Relaxed structures from a DFT study of an O vacancy near the interface of orthorhombic Hf0.5Zr0.5O2(100) on amorphous Al2O3

They can include metastable forms and reference structures, such as a clean host or a free molecule. Learned potentials proposed many of the starting structures, and made any amorphous part.

A periodic cell (Al108Hf50O361Zr50), relaxed in HSE06:
569
Lattice="11.3553 11.343 0 -11.2586 11.343 0 0 0 24.4208" pbc="T T T"
O -7.691 8.174 0.119
O 3.617 8.174 0.121
O -3.769 8.669 0.103
O 7.537 8.67 0.104
O -6.826 10.779 0.094
O 4.48 10.779 0.094
O -5.054 12.942 0.097
O 6.253 12.941 0.096
O -4.147 15.306 0.052
O 7.161 15.307 0.051
O 1.384 3.392 0.17
O -2.676 6.103 0.172
O 1.428 14.735 0.167
O -6.556 15.837 0.235
O 4.75 15.836 0.232
O -2.63 17.446 0.173
O -1.231 10.07 0.393
O 10.075 10.069 0.391
O -0.169 6.457 0.516
O -9.499 10.989 0.518
O 1.807 10.989 0.519
O -2.277 13.529 0.495
O 9.028 13.528 0.491
O -0.122 17.8 0.515
Zr -4.896 11.113 0.945
Zr 6.41 11.112 0.944
Zr -2.438 4.247 1.149
Zr 4.146 6.384 1.057
Zr -9.346 12.98 1.133
Zr 1.959 12.982 1.132
Zr -2.391 15.591 1.149
Zr 4.194 17.726 1.055
Zr -0.203 8.31 1.23
Zr -0.155 19.653 1.23
Hf 1.078 5.065 1.418
Hf 1.125 16.408 1.417
Hf -3.75 7.212 1.504
Hf -8.06 9.734 1.462
Hf 3.246 9.734 1.463
Hf -5.719 14.388 1.468
Hf 5.587 14.387 1.465
Hf -3.702 18.557 1.506
Hf -1.389 11.961 1.552
Hf 9.917 11.96 1.55
O -7.481 13.175 1.806
O 3.825 13.175 1.803
O -3.154 10.963 1.962
O 8.153 10.963 1.959
O -0.658 4.055 2.079
O 1.536 8.614 2.076
O -0.612 15.4 2.08
O 1.585 19.958 2.074
O -5.38 6.191 2.238
O 5.925 6.197 2.244
O -1.856 7.927 2.42
O -1.81 19.271 2.419
O 0.416 1.149 2.487
O 2.797 5.651 2.522
O -6.22 10.223 2.464
O 5.086 10.222 2.462
O 0.464 12.492 2.488
O 2.843 16.994 2.521
O -3.953 14.763 2.563
O 7.354 14.762 2.561
O -7.452 8.01 2.738
O 3.854 8.01 2.744
O -5.206 12.569 2.712
O 6.1 12.569 2.708
O 1.625 3.41 2.793
O -2.941 5.673 2.798
O 1.672 14.753 2.789
O -2.894 17.017 2.801
O -0.755 10.299 2.879
O -0.705 21.643 2.875
O 0.382 6.424 3.094
O -4.206 8.554 3.099
O 7.101 8.556 3.101
O -8.657 10.959 3.114
O 2.649 10.957 3.115
O 0.428 17.769 3.092
O -1.861 13.126 3.21
O 9.446 13.126 3.208
O -6.376 15.305 3.216
O 4.929 15.304 3.213
Zr -2.513 9.659 3.708
Zr 8.795 9.66 3.708
Zr -6.911 11.983 3.727
Zr 4.395 11.981 3.726
Zr -0.159 2.897 3.779
Zr 2.112 7.434 3.79
Zr -0.112 14.24 3.779
Zr 2.161 18.778 3.787
Zr -4.716 5.135 3.862
Zr -4.667 16.478 3.865
Hf 3.076 4.091 4.117
Hf -1.42 6.374 4.076
Hf -5.976 8.655 4.087
Hf 5.332 8.654 4.091
Hf -10.501 10.903 4.101
Hf 0.806 10.901 4.103
Hf -3.696 13.192 4.08
Hf 7.61 13.191 4.076
Hf 3.123 15.434 4.114
Hf -1.372 17.718 4.077
O -3.567 11.126 4.634
O 7.738 11.126 4.631
O -8.058 13.376 4.636
O 3.244 13.374 4.631
O -1.282 4.348 4.67
O -5.846 6.625 4.708
O 5.469 6.625 4.722
O 0.965 8.87 4.658
O -1.237 15.691 4.671
O 1.012 20.214 4.655
O 0.161 1.29 5.123
O 2.423 5.834 5.124
O -2.08 8.109 5.088
O -6.605 10.398 5.116
O 4.701 10.395 5.114
O 0.209 12.632 5.124
O 2.47 17.178 5.122
O -2.033 19.452 5.085
O -4.312 14.885 5.184
O 6.994 14.885 5.182
O 1.328 3.553 5.416
O -3.2 5.836 5.382
O -7.739 8.13 5.386
O 3.571 8.126 5.396
O -5.439 12.648 5.385
O 5.866 12.646 5.378
O 1.373 14.896 5.413
O -3.156 17.18 5.391
O -0.867 21.719 5.446
O -0.912 10.373 5.452
O -0.165 6.584 5.807
O -4.666 8.871 5.797
O 6.642 8.871 5.801
O -9.198 11.104 5.83
O 2.109 11.1 5.831
O -2.401 13.384 5.825
O 8.906 13.386 5.821
O -6.896 15.656 5.843
O 4.407 15.653 5.838
O -0.116 17.928 5.806
Zr -2.553 4.09 6.412
Zr 4.235 6.37 6.416
Zr -0.288 8.635 6.409
Zr -4.79 10.906 6.393
Zr 6.516 10.906 6.392
Zr -9.297 13.136 6.41
Zr 2.007 13.135 6.406
Zr -2.504 15.433 6.415
Zr 4.283 17.714 6.409
Zr -0.242 19.981 6.403
Hf 0.968 5.152 6.727
Hf -3.538 7.428 6.714
Hf -8.041 9.705 6.745
Hf 3.262 9.702 6.749
Hf -1.273 11.965 6.726
Hf 10.035 11.968 6.723
Hf 5.549 14.225 6.745
Hf 1.016 16.495 6.726
Hf -3.492 18.774 6.721
Hf -5.759 14.227 6.752
O -0.721 4 7.308
O -5.223 6.277 7.259
O 6.074 6.297 7.297
O 1.542 8.603 7.311
O -2.989 10.842 7.322
O 8.32 10.845 7.313
O -7.471 13.085 7.317
O 3.835 13.078 7.307
O -0.674 15.346 7.311
O 1.587 19.953 7.307
O 0.462 1.126 7.728
O 2.735 5.679 7.707
O 0.51 12.464 7.728
O 2.784 17.021 7.706
O -1.777 7.962 7.762
O -6.251 10.217 7.796
O 5.052 10.217 7.791
O -3.993 14.769 7.757
O 7.316 14.765 7.756
O -1.73 19.308 7.756
O -2.853 5.682 7.989
O -7.405 7.967 8.008
O 3.908 7.955 8.032
O -0.658 10.21 8.043
O -5.113 12.508 8.049
O 6.195 12.506 8.042
O -2.805 17.026 7.995
O -0.605 21.558 8.036
O 1.619 3.404 8.066
O 1.663 14.744 8.06
O 0.388 6.309 8.449
O 0.437 17.656 8.448
O -4.13 8.531 8.451
O 7.18 8.543 8.46
O -8.606 10.831 8.499
O 2.698 10.827 8.499
O -1.842 13.127 8.481
O 9.463 13.124 8.482
O 4.959 15.339 8.488
O -6.347 15.361 8.5
Zr -0.189 2.87 9.05
Zr -4.671 5.164 9.014
Zr 2.131 7.38 9.023
Zr 4.445 11.933 9.047
Zr -4.613 16.507 9.026
Zr 2.176 18.734 9.011
Zr -2.453 9.715 9.085
Zr 8.862 9.725 9.077
Zr -6.86 11.932 9.057
Zr -0.14 14.214 9.052
Hf -10.47 10.817 9.301
Hf 0.835 10.818 9.3
Hf 3.109 4.013 9.38
Hf -1.414 6.394 9.355
Hf -5.912 8.579 9.408
Hf 5.401 8.585 9.422
Hf -3.637 13.191 9.422
Hf 7.666 13.196 9.42
Hf 3.159 15.353 9.368
Hf -1.366 17.745 9.36
O -5.916 6.543 9.833
O 5.47 6.567 9.945
O 0.96 8.818 9.934
O 3.261 13.32 9.948
O 0.998 20.161 9.93
O -1.222 4.372 9.997
O -3.575 11.174 9.986
O 7.727 11.172 9.982
O -8.032 13.326 9.964
O -1.159 15.72 10.009
O 2.464 5.736 10.24
O 2.513 17.083 10.237
O 0.215 1.199 10.294
O 0.265 12.541 10.295
O -4.201 14.934 10.333
O 7.093 14.939 10.34
O -1.993 8.121 10.418
O -1.958 19.472 10.403
O -3.228 5.89 10.549
O -6.551 10.338 10.511
O 4.752 10.341 10.506
O -0.983 10.437 10.638
O 10.321 10.442 10.635
O -3.17 17.224 10.552
O 1.323 3.484 10.727
O -7.769 8.066 10.667
O 3.551 8.054 10.684
O -5.502 12.696 10.729
O 5.798 12.698 10.722
O 1.37 14.83 10.727
O -4.511 8.903 11.007
O 6.767 8.904 11.037
O -0.167 6.62 11.176
O -9.183 10.932 11.195
O 2.127 10.934 11.196
O -2.345 13.369 11.164
O 8.951 13.371 11.164
O 4.422 15.587 11.229
O -0.124 17.969 11.174
O -6.856 15.612 11.263
Zr -9.382 12.905 11.533
Zr 1.929 12.91 11.531
Zr 4.154 17.626 11.64
Zr -2.672 4.165 11.655
Zr 4.157 6.308 11.685
Zr -0.236 8.759 11.652
Zr -4.786 10.863 11.707
Zr 6.52 10.873 11.708
Zr -2.631 15.502 11.654
Zr -0.207 20.1 11.651
Hf 0.819 5.065 11.89
Hf 0.843 16.404 11.889
Hf -3.426 7.421 11.964
Hf -3.428 18.752 11.963
Hf -7.917 9.541 12.12
Hf 3.399 9.552 12.11
Hf -1.244 11.956 12.181
Hf 10.057 11.959 12.181
Hf -5.941 14.074 12.242
Hf 5.376 14.082 12.228
O -5.4 6.849 12.341
O -0.845 4.134 12.651
O 2.373 5.932 12.732
O -2.861 10.689 12.719
O 8.442 10.688 12.713
O -0.812 15.486 12.67
O 2.398 17.276 12.727
O 1.515 8.537 12.792
O -7.853 13.32 12.774
O 3.464 13.327 12.767
O 1.551 19.886 12.791
O 0.386 1.647 12.929
O 0.436 12.997 12.925
O -4.154 14.703 12.959
O 7.15 14.736 12.962
O -2.986 5.713 13.1
O -1.625 8.092 13.129
O -0.177 10.357 13.113
O -2.995 17.049 13.083
O -1.588 19.425 13.128
O -0.146 21.698 13.118
O -6.102 9.785 13.184
O 5.205 9.824 13.188
O -5.163 12.243 13.222
O 6.166 12.27 13.217
O -7.492 7.705 13.434
O 3.836 7.692 13.41
Al 5.639 7.81 13.833
O 7.394 8.246 13.833
O -3.914 8.26 13.832
O -1.881 1.985 13.901
Al -0.341 2.991 13.942
O 1.366 3.879 13.914
Al -5.678 7.811 13.889
O -8.437 10.439 13.907
O 2.877 10.431 13.905
O -1.825 13.32 13.91
Al -0.292 14.333 13.947
O 1.413 15.221 13.916
Al 2.106 7.16 14.046
Al 2.156 18.508 14.048
Al -2.63 9.51 14.085
Al 8.684 9.506 14.075
O 4.457 15.151 14.139
Al 2.878 2.898 14.201
Al 1.207 9.91 14.198
Al 2.936 14.252 14.194
O -6.853 15.127 14.155
Al 1.247 21.255 14.198
Al -3.338 14.067 14.364
Al 7.963 14.074 14.36
O 0.312 6.377 14.464
O 0.36 17.721 14.468
Al -3.624 5.747 14.746
O 5.909 6.072 14.722
Al -1.128 7.36 14.738
Al -3.592 17.092 14.74
Al -1.08 18.702 14.737
O -5.376 6.087 14.792
Al -4.858 11.666 14.849
Al 6.455 11.67 14.841
Al -7.095 9.944 15.015
Al 4.227 9.944 15.006
Al 4.464 5.175 15.194
Al 4.522 16.526 15.202
O 1.591 8.422 15.29
O -3.525 10.548 15.274
O 7.784 10.544 15.263
O 1.635 19.769 15.292
O -3.215 4.144 15.415
Al 0.962 4.969 15.404
O 2.752 5.82 15.353
O -1.267 9.057 15.402
O -3.174 15.489 15.406
Al 1.013 16.315 15.404
O 2.804 17.163 15.355
O -1.218 20.395 15.402
O -6.032 8.526 15.494
O 5.28 8.513 15.463
O -4.254 13.147 15.498
O 7.056 13.15 15.497
O -0.505 3.877 15.586
O -10.531 10.97 15.643
O 0.783 10.971 15.641
O -8.932 13.444 15.563
O 2.396 13.44 15.553
O -0.457 15.223 15.587
O -2.384 6.606 15.733
O -2.339 17.941 15.723
O -6.242 11.316 15.813
O 5.073 11.316 15.808
O -8.066 9.928 16.535
O 3.25 9.927 16.526
Al -9.604 12.237 16.518
Al 1.715 12.239 16.509
Al -0.287 9.963 16.591
Al -1.897 15.343 16.647
Al -0.241 21.302 16.593
Al -1.94 3.99 16.656
O 4.446 4.904 16.948
Al -5.182 8.149 17
Al 6.124 8.149 16.975
Al 2.213 8.638 16.951
Al -3.091 10.304 16.968
Al 8.214 10.301 16.959
O 4.493 16.243 16.954
Al 2.257 19.978 16.954
O 1.163 5.233 17.224
Al -3.928 13.332 17.193
Al 7.379 13.332 17.192
O 1.213 16.574 17.225
O -2.225 2.328 17.276
O -3.447 8.63 17.334
O 7.859 8.626 17.322
O -2.177 13.678 17.264
O -4.656 6.462 17.43
O -1.486 10.907 17.446
O 9.816 10.9 17.445
O -4.609 17.799 17.395
Al 2.918 5.661 17.482
Al -6.967 10.996 17.5
Al 4.345 10.994 17.492
Al 2.967 17.002 17.483
Al -2.749 6.88 17.676
O 0.527 12.729 17.749
Al -2.704 18.222 17.667
O 0.469 1.376 17.761
O 3.086 7.38 17.776
O 0.718 9.164 17.812
O -3.944 11.642 17.768
O 7.357 11.638 17.759
O 3.131 18.721 17.78
O 0.763 20.505 17.815
O -5.96 9.415 17.933
O 5.351 9.41 17.919
O -8.473 11.97 17.861
O 2.839 11.967 17.857
O -4.813 14.57 17.887
O 6.496 14.57 17.889
Al -5.318 16.205 17.903
Al 5.988 16.205 17.91
O -2.32 5.079 17.989
O -2.282 16.423 17.985
Al 10.158 12.543 18.203
Al -1.139 12.557 18.181
O -0.979 7.15 18.265
O -0.933 18.488 18.263
Al 0.21 5.849 18.599
Al 0.258 17.189 18.599
O -6.2 11.644 19.003
O 5.107 11.634 19.003
Al -9.619 12.419 19.182
Al 1.69 12.416 19.177
O 3.1 5.339 19.302
Al 0.044 8.334 19.311
O 3.145 16.679 19.304
Al 0.088 19.674 19.311
O 1.21 6.994 19.492
Al -4.374 11.444 19.478
Al 6.937 11.443 19.472
O 1.255 18.334 19.495
Al -6.317 9.211 19.616
Al 4.995 9.214 19.605
O -3.329 6.804 19.726
O -5.399 16.286 19.669
O 5.903 16.282 19.676
O -3.286 18.148 19.72
O -1.131 2.096 19.773
O 1.662 2.832 19.755
O -0.464 4.722 19.773
Al 3.051 7.24 19.763
O -8.093 9.193 19.844
O 3.218 9.196 19.839
O -1.088 13.428 19.763
O 1.708 14.172 19.754
O -0.42 16.057 19.766
Al 3.097 18.58 19.766
O -6.323 7.473 19.873
O 4.986 7.476 19.869
Al -2.273 5.133 19.959
O -10.783 11.181 19.992
O 0.523 11.179 19.986
O 8.797 11.502 20.049
Al -2.228 16.475 19.954
O -1.474 8.898 20.145
O -2.525 11.493 20.076
O -1.43 20.241 20.142
Al 3.036 3.877 20.249
Al 3.083 15.215 20.249
O -3.195 3.694 20.318
Al -5.003 6.458 20.348
Al 6.301 6.46 20.349
O -6.823 14.178 20.334
O 4.484 14.173 20.333
O -3.146 15.034 20.316
Al 0.065 3.186 20.411
O -4.915 10.015 20.366
O 6.401 10.013 20.361
Al -6.82 12.421 20.447
Al 4.487 12.417 20.444
O -4.474 12.976 20.365
O 6.839 12.973 20.362
Al 0.108 14.521 20.405
O -8.499 11.879 20.513
O 2.807 11.877 20.509
Al -4.996 14.725 20.474
Al 6.311 14.722 20.476
Al -2.682 13.301 20.644
Al 8.629 13.308 20.642
Al -1.072 10.591 20.67
Al 10.238 10.588 20.669
Al -9.256 10.233 20.753
Al 2.053 10.232 20.751
O 0.826 8.932 20.977
O 0.869 20.276 20.978
Al -2.402 7.694 21.149
Al -2.357 19.037 21.145
O -1.988 5.989 21.568
O -1.942 17.332 21.562
O 3.036 7.168 21.813
O 3.081 18.509 21.813
O 2.494 4.291 21.94
O 2.54 15.63 21.939
O -3.567 8.711 22.039
O 7.739 8.71 22.038
O -6.266 11.642 21.972
O 5.041 11.639 21.968
O 0.196 2.752 22.123
O -4.889 6.258 22.085
Al -4.997 10.295 22.117
Al 6.311 10.293 22.113
O 0.239 14.091 22.119
O -4.843 17.602 22.085
O -5.041 14.874 22.287
O 6.268 14.87 22.288
Al 0.266 8.113 22.416
O -8.526 10.089 22.422
O 2.782 10.089 22.421
O -1.018 10.556 22.422
O 10.284 10.556 22.421
O -2.54 13.407 22.412
O 8.77 13.406 22.411
O 0.511 17.695 22.449
Al 0.313 19.453 22.415
O 0.465 6.355 22.451
O -6.013 8.888 22.568
O 5.294 8.888 22.568
Al 2.123 5.9 22.651
Al 2.169 17.24 22.651
Al -7.716 8.546 22.809
Al 3.592 8.547 22.811
Al 1.772 2.975 22.918
O -1.445 7.981 22.902
Al 1.815 14.315 22.915
O -1.398 19.321 22.9
Al -4.713 7.78 23.117
Al 6.593 7.78 23.119
Al -7.629 11.48 23.109
Al 3.679 11.48 23.107
Al -1.249 5.998 23.296
Al -1.203 17.341 23.294
Al -1.135 2.466 23.426
Al -2.466 9.575 23.413
Al 8.84 9.575 23.412
O -3.893 10.86 23.405
O 7.414 10.86 23.401
O -8.542 12.94 23.392
O 2.762 12.939 23.389
Al -3.985 13.848 23.391
Al -1.09 13.809 23.427
Al 7.327 13.846 23.393
Al -5.206 16.33 23.414
Al 6.102 16.329 23.413
O -1.272 4.223 23.783
O 0.806 8.935 23.841
Al 0.235 10.673 23.828
O -1.226 15.566 23.782
O 0.853 20.277 23.839
Al 0.282 22.015 23.827
O -0.177 1.089 24.234
O -0.129 12.433 24.235
O -5.384 6.684 24.34
O 5.924 6.683 24.342
O 2.426 5.826 24.378
O 2.473 17.168 24.377
